Calculated properties

Ba2Cu2STeSe [Cm, #8] (biaxially strained by -1% in the (001) plane) was studied in DFT-PBEsol (remark: without LO-TO splitting), where its highest optical phonon frequency at Γ equals 280 cm⁻¹.

Within PET-OMAD-S (machine-learned potential), Li2PbSSe2 [Cmc21, #36] is found to have a ΔH_f of -0.66 eV per atom.

Within r2SCAN+D3(BJ), Ta2NbSnS8 [Pmm2] (remark: without LO-TO splitting) is found to have a highest optical phonon frequency at Γ of 395 cm⁻¹.

Within DFT-r2SCAN, Rh2AgZn3 [Cmmm, #65] is found to have a N(E) within ~0.2 eV of E_F of 0.150 states/eV per atom.

CoNi2Al3 [P4/mmm, #123] was studied in DFT-r2SCAN, where its ΔH_f equals -0.64 eV per atom.

Sr2Zn3Al5 [P-4m2, #115] was studied in optB88-vdW (remark: doubtful: it includes the strain energy of another functional's geometry), where its ΔH_f equals -0.34 eV per atom.

Ba3Sr3P3I2Cl [Cm, #8] was studied in DFT-PBEsol, where its isotropic shear modulus μ (Hill approximation) equals 16.74 GPa, its aggregate Young's modulus Y (VRH) equals 42.39 GPa, its maximum phonon frequency at Γ (simulation cell) equals 234.3 cm⁻¹, its energy of mixing ΔE_mix (reference states: BaSrPCl and BaSrPI, both in space group R3m) equals 13.9 meV per atom, its polycrystalline Poisson's ratio ν (Hill average) equals 0.266 and its polycrystalline P-wave velocity equals 3.526 km s⁻¹.

MgPd2Ag3 [P6/mmm] was studied in HSEsol, where its calculated E_g equals 0.00 eV.